DFT results

transition-state theory with Eckart tunneling on PBE0-D3(BJ)//ωB97X-D3(BJ) gives the gas-phase protolysis WH2Cp2 + HN(CH3)2 → WH(N(CH3)2)Cp2 + H2 (remark: the same calculation in ωB97M-V missed its lab check on rates) a log10 of the rate constant in cm³ molecule⁻¹ s⁻¹ (100 °C, high-pressure limit) of -52.0, a log10 of the rate constant in cm³ molecule⁻¹ s⁻¹ (200 °C, high-pressure limit) of -44.2, a log10 of the rate constant in cm³ molecule⁻¹ s⁻¹ (300 °C, high-pressure limit) of -39.0 and a log10 of the rate constant in cm³ molecule⁻¹ s⁻¹ (400 °C, high-pressure limit) of -35.3.
RPBE//rev-vdW-DF2 predicts that the elementary step *CH₃CH(CH₃)N → *CH₃C(CH₃)N + *H on the Ni/Si-terminated (010) facet of NiSi in the cell setting with b < a < c (remark: not checked against measurements) has a reaction energy (each species adsorbed separately) of 0.10 eV.
ωB97X-D3(BJ) predicts that the transition state of the gas-phase protolysis HfF4 + PH3 → Hf(PH2)F3 + HF (singlet path) has a magnitude of the imaginary frequency of 428 cm-1 and a total Hirshfeld charge on the first reactant's atoms of -0.10 e.
DFT (PBEsol) gives the band of the antisymmetric Mo-O stretch of O bonded to Mo (mixed with the twist of NH2 bonded to Al and Mo; one mode per cell) at the reacting site after the step N-H* + MoO2Cl2 → N-MoO2Cl* + HCl on AlN(101̄0) fully covered with Al–NH₂ and N–H groups (one adsorbate per top-layer Al or N) (0.9 nm² supercell) (remark: not checked against measurements; the product may have lower forms) an infrared intensity (per cell, field normal to the surface) of 1.2 km/mol.
rev-vdW-DF2 predicts that the reaction Al(Cp)* → Al* + (Cp)* on Al-terminated NiAl(100) (remark: this method missed its lab check; the barrier may be far too high, as the path may not begin at the reactant's lowest pose) has an energy of the transition state relative to the gas-phase reactant of -1.98 eV.
r2SCAN with semicore states predicts that an O atom (bonded to 2 Ga and 1 Zn at 1.85 to 1.89 Å) in amorphous Ga-Zn mixed oxide with a molar Ga-to-Zn ratio of 5:1 (defect-free quenched configuration #8) (remark: such values missed their lab check; a learned potential made the glass) has a quadrupole coupling C_Q of ¹⁷O of 6.21 MHz.
HSE06 on r2SCAN geometries predicts that an O atom (bonded to 4 In; to 3 In without the defect; 3.01 Å from the defect) at interstitial H (charge -1; as H on metal; nearest metals In at 1.8 Å, In at 1.9 Å, In at 2.8 Å, Ga at 3.1 Å and In at 3.5 Å) in a-In–Ga–Zn–O with cation ratio In:Ga:Zn = 5:1:6 (remark: such values missed their lab check; a learned potential made the glass; usually not the lowest form at this charge; includes a lasting rearrangement of the glass) has a quadrupole coupling C_Q of ¹⁷O of -2.96 MHz.
optB88-vdW//rev-vdW-DF2 gives scission of surface-bound Al(CH₃)₂F into surface-bound Al(CH₃)F and CH₃ on Rh(211) (remark: the same calculation in rev-vdW-DF2 missed its lab check) an activation barrier from the adsorbed reactant of 0.00 eV and an energy of the transition state relative to the gas-phase reactant of -2.28 eV.